First-principles data

According to DD-r2SCANH with spin-orbit coupling, CdBrF in Pnma, no. 62 has a calculated band gap of 4.94 eV. According to DD-r2SCANH with spin-orbit coupling, RbClO3 in R3m has a calculated band gap of 9.49 eV. According to HSE06, ReSi₂CN₃ in R3m, no. 160 has a calculated band gap of 2.15 eV. At the HSE06+D3 level, PSeCl in P2₁/c, no. 14 shows a calculated band gap of 2.87 eV. At the GW (G0W0@r2SCAN) level, WOBr₄ in I4, no. 79 shows a calculated band gap of 2.31 eV. At the r2SCAN+rVV10 level, GaHfS₄Cl in Pmmn, no. 59 shows a calculated band gap of 1.05 eV. According to HSE06, CsGaSe₂-mC16 in C2/c, no. 15 has a calculated band gap of 3.54 eV. At the HSE06 level, Cs₂SeF₆ in P-3m1, no. 164 shows a calculated band gap of 5.47 eV. At the HSE06 level, Cs2TiF6 in P-3m1 shows a calculated band gap of 7.21 eV. According to HSE06, In₃SeBr₃ in P2₁, no. 4 has a calculated band gap of 1.92 eV. At the HSE06 level, MgRhSeCl3 in P21/m shows a calculated band gap of 2.34 eV. At the HSE06 level, SrMgSi in P4/nmm shows a calculated band gap of 0.00 eV. At the r2SCAN+rVV10 level, Cs2AgCuO2 in C2/m shows a calculated band gap of 1.31 eV. According to r2SCAN+D4, Y₂Al₂O₅Cl₂ in I4/mmm, no. 139 has a calculated band gap of 4.16 eV. At the r2SCAN level, YMgNi in Cmcm shows a calculated band gap of 0.00 eV. At the HSE06 level, GeSiAsH in Pnma, no. 62 shows a calculated band gap of 1.77 eV. According to HSE06, NaLaZr2O6 in Pmc21 has a calculated band gap of 5.80 eV. According to r2SCAN, YCd₂Sn in P4/mmm, no. 123 has a calculated band gap of 0.00 eV. According to r2SCAN, BeSnF₄ in C222₁, no. 20 has a calculated band gap of 4.78 eV. According to r2SCAN, Rb2HgO2 in I4/mmm has a calculated band gap of 2.55 eV. At the PBE0 level, RbHTeO₃ in P1, no. 1 shows a calculated band gap of 5.65 eV. At the HSE06 level, Na₄BaAsP in R3m, no. 160 shows a calculated band gap of 1.42 eV. At the DD-r2SCANH with spin-orbit coupling level, Rb₂TeSe₂ in Cmc2₁, no. 36 shows a calculated band gap of 1.73 eV. At the HSE06 level, RuOsGe2Si in Pbcn shows a calculated band gap of 1.01 eV. At the r2SCAN level, LiZnNb3O9 in P3c1 shows a calculated band gap of 3.56 eV. At the HSE06 level, GeNH in P-43m shows a calculated band gap of 2.60 eV. According to HSE06, BiGeSBr₃ in P3m1, no. 156 has a calculated band gap of 2.39 eV. At the r2SCAN+rVV10 level, LiCoAs in P4/nmm, no. 129 shows a calculated band gap of 0.00 eV. At the r2SCAN level, KCN in Pmmn shows a calculated band gap of 5.68 eV. According to r2SCAN+rVV10, NiNbTe2 in Pmna has a calculated band gap of 0.00 eV. According to HSE06, Th2PON in Amm2 has a calculated band gap of 1.55 eV. At the HSE06 level, Li₂HgGeTe₄ in I-4, no. 82 shows a calculated band gap of 1.69 eV.